At the r²SCAN level, InAlSe2 [P-1] shows an electron band mass of 0.35 m0.